tristrontium tungstate (Sr₃WO₆) [P2₁/c, #14] by HSE => calculated band gap 4.60 eV
Ta₃AgO₈ [P2₁/c, #14], temperature: 300, mass of: Ag, mass: 23.0 by Boltzmann equation in r2SCAN, with Ag's mass set to 23 => share of κ_lat due to interband phonon tunnelling at 300 K (r2SCAN, Boltzmann equation, mass substitution on one element) 22.15 %, four-phonon contribution to the total scattering rate of heat-carrying phonons at 300 K with one element's mass modified (BTE, r2SCAN) 4.8 %, Λ50 at 300 K (phonon BTE, r2SCAN, mass of one element changed) 24.5 nm, BTE-calculated LTC along the a axis at 300 K using r2SCAN with one element assigned a different mass 2.40 W/(m·K), r2SCAN lattice thermal conductivity κ_lat in the b direction at 300 K from the Boltzmann transport equation with one element's mass altered 3.87 W/(m·K), κL along c at 300 K (r2SCAN BTE, mass of one atomic species changed) 2.12 W/(m·K)
chalcopyrite silver aluminum telluride, temperature: 300, mass of: Ag, mass: 63.5 by Boltzmann equation in r2SCAN+rVV10, with Ag's mass set to 63.5 => share of κ_lat due to interband phonon tunnelling at 300 K (r2SCAN, Boltzmann equation, mass substitution on one element) 4.12 %, four-phonon contribution to the total scattering rate of heat-carrying phonons at 300 K with one element's mass modified (BTE, r2SCAN) 29.5 %, Λ50 at 300 K (phonon BTE, r2SCAN, mass of one element changed) 36.0 nm, BTE-calculated LTC along the a axis at 300 K using r2SCAN with one element assigned a different mass 2.29 W/(m·K), r2SCAN lattice thermal conductivity κ_lat in the b direction at 300 K from the Boltzmann transport equation with one element's mass altered 2.29 W/(m·K), κL along c at 300 K (r2SCAN BTE, mass of one atomic species changed) 2.02 W/(m·K)
Ga₂MgSiN₄(110) slab [Pmn2₁, #31] by r2SCAN+rVV10 => γ_surf 2.00 J m⁻²
SnIn₂ZnO₆ [R3, #146], temperature: 300 by HSE => lattice contribution to the thermal conductivity at 300 K, maximum over all directions (Boltzmann transport, HSE06) 7.21 W/(m·K), HSE06-BTE average κ_lat at 300 K with no isotope scattering 6.81 W/(m·K), 4ph share of the total scattering rate of heat-carrying phonons at 300 K (HSE06 phonon BTE) 9.1 %, κ-weighted median phonon MFP (HSE06, BTE, 300 K) 57.4 nm, lattice contribution to the a-axis thermal conductivity at 300 K (HSE06 + BTE) 7.21 W/(m·K), b-axis lattice thermal conductivity at 300 K (HSE06, phonon BTE) 7.21 W/(m·K)
CoZrP [Pnma, #62] by r²SCAN => crystallographic density Dx 7.27 g/cm^3, energy above the lowest-energy combination of other phases -66 meV atom⁻¹, E_coh per atom 5.74 eV atom⁻¹, total DOS at the Fermi energy 0.14 per eV per atom
SrGa2As2O7 [R32], (10-14) surface by r²SCAN => γ_surf 0.76 J m⁻²
Sc5Al2O2 [Imma] by r²SCAN => G 51 GPa, tensile modulus 129 GPa
Ni₃Ti₂P₃(410) slab [Pnma, #62], non-spin-polarized by r²SCAN => γ_surf 1.61 J m⁻²
Ta₃HfC₂ [P3̄m1, #164] by r²SCAN => width of the photon-energy interval showing hyperbolic behaviour 0.00 eV, CIE 1976 a,b chroma 4, CIELAB L* 74, a* (+ red, − green) 3, b* value 2, plasma energy (minimum over polarisation directions) 3.04 eV
LiMo2O4 [Imm2] by HSE => cell volume per atom 10.4 Å^3/atom
defect spinel Ti₃Zn₂O₈ by HSE => calculated band gap 4.49 eV
In₇Te₁₀ [R32, #155] by Boltzmann equation in r2SCAN+rVV10 => relative coherence contribution to the lattice thermal conductivity at 300 K (BTE, r2SCAN) 15.88 %, ratio of κL in the most conductive direction to that in the least conductive at 300 K (Boltzmann transport, r²SCAN) 1.34, r2SCAN BTE phonon thermal conductivity κph in the direction of poorest heat conduction at 300 K 0.51 W/(m·K), mean relative phonon linewidth at 300 K (BTE, r2SCAN) 2.20 %, mean phonon thermal conductivity κph at 300 K calculated using r2SCAN with van der Waals corrections 0.568 W/(m·K)
Ta₃TiB₄(110) slab [Cm, #8] by r²SCAN => γ_surf 3.40 J m⁻²
IrFe₈ [I4/mmm, #139] by r2SCAN+DMFT at 600 K with a fixed double counting, paramagnetic, with an assumed rate for phonons => DMFT resistivity at 600 K 68 μΩ cm, DMFT Seebeck coefficient at 600 K -0.1 μV K⁻¹
Rh₂BeO₄(101) slab [Pnma, #62] by r2SCAN+U => γ_surf 2.05 J m⁻²